First-principles data

formula	symmetry	functional	result
Cd3SnTe4	I-42m	LDA	hole mass (harmonic mean over directions) 0.548 m_e
In6P3SbAs2	C2/m	r²SCAN	formation energy -0.10 eV/atom